{"formula": "L12 PtNi3", "xc": "DFT (PBE)", "remark": "doubtful", "density [g/cm³]": 12.62}
{"formula": "SnSiO4", "sg": "P2_1", "xc": "r2SCAN meta-GGA", "density [g/cm³]": 3.277, "mean distance to the nearest neighbour [Å]": 1.669, "lattice constant a [Å]": 5.240, "lattice constant b [Å]": 8.762, "lattice constant c [Å]": 5.275, "β of the conventional cell [°]": 118.1}
{"formula": "CuAl2O4", "sg": "Fd-3m", "xc": "DFT (PBE)", "density [g/cm³]": 4.425, "mean distance to the nearest neighbour [Å]": 1.936, "lattice constant a [Å]": 8.168, "mean distance from the Cu site to its 4 nearest neighbours [Å]": 1.976, "observed": "density 4532 kg/m³ (293 K), a = 8.086 Å (cubic spinel, 298 K)"}
{"formula": "CoNi4Pd5", "sg": "P-6m2", "xc": "DFT (PBEsol)", "density [g/cm³]": 10.76, "mean distance to the nearest neighbour [Å]": 2.588, "lattice constant a [Å]": 2.653, "mean distance from the Pd site to its 12 nearest neighbours [Å]": 2.623}
{"formula": "CeAsP", "sg": "P4/nmm", "xc": "DFT (PBE)", "density [g/cm³]": 6.291, "mean distance to the nearest neighbour [Å]": 2.839, "lattice constant a [Å]": 3.980, "lattice constant c [Å]": 8.200, "mean distance from the P site to its 5 nearest neighbours [Å]": 2.854}
{"formula": "MgHgO2", "sg": "P3m1", "xc": "DFT (PBE)", "density [g/cm³]": 7.104, "mean distance to the nearest neighbour [Å]": 2.078, "lattice constant a [Å]": 3.429, "lattice constant c [Å]": 23.59, "mean distance from the Hg site to its 4 nearest neighbours [Å]": 2.274}
{"formula": "Al2AsSb", "sg": "P-4m2", "xc": "DFT (PBE)", "density [g/cm³]": 4.920, "mean distance to the nearest neighbour [Å]": 2.687, "lattice constant a [Å]": 5.201, "lattice constant c [Å]": 3.127, "mean distance from the Al site to its 6 nearest neighbours [Å]": 2.865}
{"formula": "MnNiF4", "sg": "Cmmm", "xc": "DFT (PBEsol)", "density [g/cm³]": 4.462, "mean distance to the nearest neighbour [Å]": 2.017, "lattice constant a [Å]": 6.672, "lattice constant b [Å]": 6.722, "lattice constant c [Å]": 3.147, "mean distance from the Ni site to its 6 nearest neighbours [Å]": 2.021}
{"formula": "YAl2N3", "sg": "P-3m1", "xc": "DFT (PBE)", "density [g/cm³]": 4.867, "mean distance to the nearest neighbour [Å]": 2.154, "lattice constant a [Å]": 3.105, "lattice constant c [Å]": 7.554, "mean distance from the Al site to its 6 nearest neighbours [Å]": 2.126}
{"formula": "2H-WSe2", "sg": "P63/mmc", "xc": "rev-vdW-DF2", "density [g/cm³]": 9.177, "mean distance to the nearest neighbour [Å]": 2.546, "lattice constant a [Å]": 3.302, "lattice constant c [Å]": 13.10, "mean distance from the Se site to its 3 nearest neighbours [Å]": 2.546, "observed": "density 9.32 g/cm³, a = 3.3 Å"}
{"formula": "Fe4Co3Pt", "sg": "P4/mmm", "xc": "DFT (PBEsol)", "density [g/cm³]": 10.56, "mean distance to the nearest neighbour [Å]": 2.452, "lattice constant a [Å]": 2.747, "lattice constant c [Å]": 12.39, "mean distance from the Pt site to its 8 nearest neighbours [Å]": 2.663}
{"formula": "LiZn13", "sg": "Fm-3c", "xc": "DFT (PBEsol)", "density [g/cm³]": 6.588, "mean distance to the nearest neighbour [Å]": 2.582, "lattice constant a [Å]": 12.00, "mean distance from the Li site to its 24 nearest neighbours [Å]": 3.484}
{"formula": "BaPbZrSnO6", "sg": "Pmmm", "xc": "DFT (PBEsol)", "density [g/cm³]": 7.640, "mean distance to the nearest neighbour [Å]": 2.230, "lattice constant a [Å]": 4.159, "lattice constant b [Å]": 5.818, "lattice constant c [Å]": 5.842, "mean distance from the Sn site to its 6 nearest neighbours [Å]": 2.060}
{"formula": "CuI", "sg": "Fm-3m", "xc": "r2SCAN+D3(BJ)", "density [g/cm³]": 6.974, "mean distance to the nearest neighbour [Å]": 2.830, "lattice constant a [Å]": 5.661, "shortest distance from Cu to another atom [Å]": 2.830, "observed": "CuI (F-43m): density 5.65 g/cm³ (298 K)"}
{"formula": "Pb2SnNb3O9", "sg": "P-3m1", "xc": "r2SCAN meta-GGA", "density [g/cm³]": 7.943, "mean distance to the nearest neighbour [Å]": 2.191, "lattice constant a [Å]": 5.744, "lattice constant c [Å]": 6.994, "mean distance from the Nb site to its 6 nearest neighbours [Å]": 2.027}
{"formula": "CdZn2Te3", "sg": "Cm", "case": "Cm ordering, 39% unlike pairs", "xc": "DFT (PBE)", "density [g/cm³]": 5.466, "mean distance to the nearest neighbour [Å]": 2.707, "lattice constant a [Å]": 16.54, "lattice constant b [Å]": 4.462, "lattice constant c [Å]": 10.71, "β of the conventional cell [°]": 105.7}
{"formula": "ZrTi3N4", "sg": "Pm-3m", "xc": "DFT (PBEsol)", "density [g/cm³]": 6.018, "mean distance to the nearest neighbour [Å]": 2.157, "lattice constant a [Å]": 4.313, "mean distance from the Ti site to its 6 nearest neighbours [Å]": 2.157}
{"formula": "TiMo2ReSe8", "sg": "P-6m2", "xc": "rev-vdW-DF2", "density [g/cm³]": 7.045, "mean distance to the nearest neighbour [Å]": 2.542, "lattice constant a [Å]": 3.359, "lattice constant c [Å]": 25.51, "mean distance from the Se site to its 3 nearest neighbours [Å]": 2.543}
{"formula": "In2GaAs3", "sg": "Imm2", "xc": "DFT (PBE)", "density [g/cm³]": 5.261, "mean distance to the nearest neighbour [Å]": 2.556, "lattice constant a [Å]": 4.269, "lattice constant b [Å]": 12.81, "lattice constant c [Å]": 6.050, "mean distance from the As site to its 4 nearest neighbours [Å]": 2.618}
{"formula": "Y3Sc2AlN6", "sg": "P3m1", "case": "P3m1 ordering, 7% unlike pairs", "xc": "DFT (PBE)", "density [g/cm³]": 5.125, "mean distance to the nearest neighbour [Å]": 2.317, "lattice constant a [Å]": 3.297, "lattice constant c [Å]": 32.19}
{"formula": "Ba2BiTaSe6", "sg": "Fm-3m", "xc": "DFT (PBEsol)", "density [g/cm³]": 6.350, "mean distance to the nearest neighbour [Å]": 2.796, "lattice constant a [Å]": 10.60, "mean distance from the Se site to its first shell of neighbours [Å]": 2.527}
{"formula": "hafnium germanate (HfGeO4)", "sg": "P2/c", "xc": "DFT (PBE)", "density [g/cm³]": 8.164, "mean distance to the nearest neighbour [Å]": 1.921, "lattice constant c [Å]": 5.043, "mean distance from the Ge site to its 6 nearest neighbours [Å]": 1.932}
{"formula": "CdAg", "sg": "Pm-3m", "xc": "DFT (PBEsol)", "density [g/cm³]": 10.09, "mean distance to the nearest neighbour [Å]": 2.867, "lattice constant a [Å]": 3.310, "mean distance from the Cd site to its 8 nearest neighbours [Å]": 2.867, "observed": "a = 3.332 Å (β, CsCl type)"}
{"formula": "Ge2BiGaTe5", "sg": "P3m1", "xc": "rVV10", "density [g/cm³]": 6.423, "mean distance to the nearest neighbour [Å]": 2.983, "lattice constant a [Å]": 4.303, "lattice constant c [Å]": 17.12, "mean distance from the Bi site to its 6 nearest neighbours [Å]": 3.196}
{"formula": "titanium dioxide (TiO2)", "sg": "P-3m1", "xc": "PBE+D3(BJ)", "density [g/cm³]": 3.825, "mean distance to the nearest neighbour [Å]": 1.973, "lattice constant a [Å]": 2.978, "lattice constant c [Å]": 4.515, "mean distance from the O site to its 3 nearest neighbours [Å]": 1.973, "observed": "TiO2 (tetragonal): density 4.24 g/cm³ (X-ray)"}
{"formula": "Ga2GeSiO7", "sg": "Cm", "xc": "DFT (PBEsol)", "density [g/cm³]": 4.817, "mean distance to the nearest neighbour [Å]": 1.722, "lattice constant a [Å]": 6.397, "lattice constant b [Å]": 8.081, "lattice constant c [Å]": 4.936, "β of the conventional cell [°]": 107.9}
{"formula": "Ba2ZrNbO6", "sg": "P4/mmm", "xc": "DFT (PBE)", "density [g/cm³]": 6.325, "mean distance to the nearest neighbour [Å]": 2.244, "lattice constant a [Å]": 4.173, "lattice constant c [Å]": 8.364, "mean distance from the Nb site to its 6 nearest neighbours [Å]": 2.072}
{"formula": "Ca2TiSnO6", "sg": "P4/mmm", "xc": "DFT (PBE)", "density [g/cm³]": 4.525, "mean distance to the nearest neighbour [Å]": 2.114, "lattice constant a [Å]": 3.983, "lattice constant c [Å]": 7.928, "mean distance from the Ca site to its 12 nearest neighbours [Å]": 2.813}
{"formula": "Pb2CGe", "sg": "R3m", "xc": "DFT (PBE)", "density [g/cm³]": 7.920, "mean distance to the nearest neighbour [Å]": 2.451, "lattice constant a [Å]": 4.122, "lattice constant c [Å]": 21.33, "mean distance from the Pb site to its first shell of neighbours [Å]": 2.431}
{"formula": "LaFeO2S", "sg": "P4/mmm", "xc": "DFT (PBE)", "density [g/cm³]": 5.925, "mean distance to the nearest neighbour [Å]": 2.224, "lattice constant a [Å]": 4.022, "lattice constant c [Å]": 4.483, "mean distance from the Fe site to its 4 nearest neighbours [Å]": 2.011}
{"formula": "GeSiN2O", "sg": "P1", "case": "P1 ordering, 52% unlike pairs", "xc": "DFT (PBE)", "density [g/cm³]": 3.647, "mean distance to the nearest neighbour [Å]": 1.718, "lattice constant a [Å]": 5.347, "lattice constant b [Å]": 5.675, "lattice constant c [Å]": 6.877}
{"formula": "Ta2GaAl", "sg": "Cmmm", "xc": "DFT (PBE)", "density [g/cm³]": 11.39, "mean distance to the nearest neighbour [Å]": 2.832, "lattice constant a [Å]": 5.665, "lattice constant b [Å]": 8.332, "lattice constant c [Å]": 2.833, "mean distance from the Ta site to its 12 nearest neighbours [Å]": 2.871}